With r2SCAN, we obtain for LiCu2Te2 (space group Pmma) a density ρ of 5.98 g/cm³, a ΔE vs. competing phases of 20 meV per atom and an electronic density of states at the Fermi level N(E$_{F}$) of 0.38 per eV per atom.
Calculations on LaKS$_{2}$ (space group R-3m) with r²SCAN+rVV10 yield a density ρ of 3.51 g/cm³, a ΔE vs. competing phases of -108 meV per atom and a crystal binding energy relative to isolated atoms of 5.02 eV/atom.
Calculations on GaHf2GeTe2 (space group P63/mmc) with r²SCAN+rVV10 yield a density ρ of 8.68 g/cm³, a ΔE vs. competing phases of 127 meV per atom, a crystal binding energy relative to isolated atoms of 4.89 eV/atom and an electronic density of states at the Fermi level N(E$_{F}$) of 0.26 per eV per atom.
Calculations on Sn (space group I-43m) with r²SCAN+rVV10 yield a density ρ of 5.16 g/cm³, a ΔE vs. competing phases of 96 meV per atom and a crystal binding energy relative to isolated atoms of 3.37 eV/atom. In the lab, Sn (I41/amd) shows a cohesive energy of 302.1 kJ/mol (enthalpy of atomization at 298 K). In the lab, Sn (β (white), I41/amd) shows a density of 7.31 g/cm³ (293 K).
With r²SCAN+rVV10, we obtain for TaS (space group R-3m) a density ρ of 9.29 g/cm³, a ΔE vs. competing phases of 125 meV per atom, a crystal binding energy relative to isolated atoms of 6.65 eV/atom and an electronic density of states at the Fermi level N(E$_{F}$) of 0.25 per eV per atom. When TaS (phase not stated) is measured, the density is 9.2 g/cm³.
With r²SCAN+rVV10, we obtain for Ga$_{2}$MgGeP$_{4}$ (space group I-4) a density ρ of 3.57 g/cm³, a ΔE vs. competing phases of 40 meV per atom and a crystal binding energy relative to isolated atoms of 3.68 eV/atom.
With r2SCAN, we obtain for SnErTe (space group P4/nmm) a density ρ of 8.30 g/cm³, a ΔE vs. competing phases of 58 meV per atom and an electronic density of states at the Fermi level N(E$_{F}$) of 0.44 per eV per atom.
Calculations on Cs2NiSiTe4 (space group C2/c) with r²SCAN+rVV10 yield a density ρ of 4.68 g/cm³, a ΔE vs. competing phases of 150 meV per atom and a crystal binding energy relative to isolated atoms of 3.24 eV/atom.